Task: estimate the DFT (PBEsol) result for Au3Cu3Sn2 (Pmmm).
Answer: lowest ω_opt(Γ) (< 0 if imaginary) 36.16 cm^-1

Task: estimate the rVV10 result for C14H8S6 (P21/c) (at 2 GPa).
Answer: lowest ω_opt(Γ) (< 0 if imaginary) 17.74 cm^-1

Task: estimate the PET-MAD-S 1.6 (machine-learned potential) result for Ca4CdPb2 (R-3m, #166).
Answer: lowest ω_opt(Γ) (< 0 if imaginary) 50.48 cm^-1

Q: What does rVV10 give for C7H7NO3S (P-1)?
A: The lowest ω_opt(Γ) (< 0 if imaginary) is 37.90 cm^-1.